Calculated properties

compound	symmetry	theory	ratio of shear modulus times atomic spacing to surface energy by the RPA
Ru2VSc	P4/mmm, No. 123	derived from r²SCAN, and from the RPA on the lowest face (on RPBE's orbitals, with r²SCAN's relaxation)	10.2